## MgPd3B in P4/mbm, tetragonal
r²SCAN results
average net Bader charge per Mg atom: 1.60 e
average net Bader charge per Pd atom: -0.58 e
average net Bader charge per B atom: 0.13 e

## Y5Pt2O12 in C2/m, monoclinic
r²SCAN results
average net Bader charge per Y atom: 2.25 e
average net Bader charge per Pt atom: 1.72 e
average net Bader charge per O atom: -1.22 e

## AuIr5S8 in F-43m
r²SCAN results
average net Bader charge per Au atom: 0.21 e
average net Bader charge per Ir atom: 0.55 e
average net Bader charge per S atom: -0.37 e

## Fr2Al2Sb3 in C2/m, monoclinic
r2SCAN+rVV10 results
average net Bader charge per Fr atom: 0.71 e
average net Bader charge per Al atom: 1.55 e
average net Bader charge per Sb atom: -1.51 e

## MgHf2Rh4Zn in R-3m, rhombohedral
r²SCAN results
average net Bader charge per Mg atom: 1.59 e
average net Bader charge per Hf atom: 1.70 e
average net Bader charge per Rh atom: -1.31 e
average net Bader charge per Zn atom: 0.25 e

## ZnIn2SnF6 in R-3, rhombohedral
r²SCAN results
average net Bader charge per Zn atom: 1.50 e
average net Bader charge per In atom: 0.99 e
average net Bader charge per Sn atom: 1.40 e
average net Bader charge per F atom: -0.81 e

## Zr3Mo in Imm2, orthorhombic
r²SCAN results
average net Bader charge per Zr atom: 0.60 e
average net Bader charge per Mo atom: -1.81 e

## ScVO2Br2 in Pmm2, orthorhombic
r2SCAN+U+rVV10 results
average net Bader charge per Sc atom: 2.04 e
average net Bader charge per V atom: 1.85 e
average net Bader charge per O atom: -1.33 e
average net Bader charge per Br atom: -0.62 e

## YAgZn17 in R3m, rhombohedral
r²SCAN results
average net Bader charge per Y atom: 1.61 e
average net Bader charge per Ag atom: -0.19 e
average net Bader charge per Zn atom: -0.08 e

## BiSe2 in C2/m, monoclinic
r2SCAN+rVV10 results
average net Bader charge per Bi atom: 1.13 e
average net Bader charge per Se atom: -0.56 e

## RhIn6Sb2 in P-62m, hexagonal
r2SCAN+rVV10 results
average net Bader charge per Rh atom: -1.00 e
average net Bader charge per In atom: 0.36 e
average net Bader charge per Sb atom: -0.59 e

## Li2MoCl6 in R-3, rhombohedral
r2SCAN+U+rVV10 results
average net Bader charge per Li atom: 0.91 e
average net Bader charge per Mo atom: 2.01 e
average net Bader charge per Cl atom: -0.64 e

## CaNi4Ge2 in P4_2/mnm, tetragonal
r²SCAN results
average net Bader charge per Ca atom: 1.35 e
average net Bader charge per Ni atom: -0.20 e
average net Bader charge per Ge atom: -0.27 e

## Mo2CrSi in P4_2/mmc, tetragonal
r²SCAN results
average net Bader charge per Mo atom: 0.13 e
average net Bader charge per Cr atom: 0.45 e
average net Bader charge per Si atom: -0.71 e

## Ca8RhAg2 in C2/m, monoclinic
r²SCAN results
average net Bader charge per Ca atom: 1.14 e
average net Bader charge per Rh atom: -3.69 e
average net Bader charge per Ag atom: -2.70 e

## Na2(O2)Cl in C2/m
r²SCAN results
average net Bader charge per Na atom: 0.89 e
average net Bader charge per Cl atom: -0.86 e
average net Bader charge per O atom: -0.46 e

## Ca2InGa6 in P-3m1
r²SCAN results
average net Bader charge per Ca atom: 1.36 e
average net Bader charge per In atom: -0.16 e
average net Bader charge per Ga atom: -0.43 e

## Tl2CaUTe4 in P2/m, monoclinic
r2SCAN+rVV10 results
average net Bader charge per Tl atom: 0.49 e
average net Bader charge per Ca atom: 1.46 e
average net Bader charge per U atom: 1.75 e
average net Bader charge per Te atom: -1.04 e

## ICl2 in P1, triclinic
r2SCAN+rVV10 results
average net Bader charge per I atom: 0.77 e
average net Bader charge per Cl atom: -0.39 e

## KRaGdWO6 in F-43m, cubic
r²SCAN results
average net Bader charge per K atom: 0.85 e
average net Bader charge per Ra atom: 1.64 e
average net Bader charge per Gd atom: 2.16 e
average net Bader charge per W atom: 3.15 e
average net Bader charge per O atom: -1.30 e

## La2Pt3GeSi4 in P-4m2, tetragonal
r²SCAN results
average net Bader charge per La atom: 1.60 e
average net Bader charge per Pt atom: -1.72 e
average net Bader charge per Ge atom: -0.32 e
average net Bader charge per Si atom: 0.57 e

## LaMg3Zn in P2_1/m, monoclinic
r²SCAN results
average net Bader charge per La atom: 1.08 e
average net Bader charge per Mg atom: 0.47 e
average net Bader charge per Zn atom: -2.49 e

## Zn5Ga7 in C2/m, monoclinic
r²SCAN results
average net Bader charge per Zn atom: 0.08 e
average net Bader charge per Ga atom: -0.05 e

## Fe3Te4 in R-3, rhombohedral
r²SCAN results
average net Bader charge per Fe atom: 0.42 e
average net Bader charge per Te atom: -0.31 e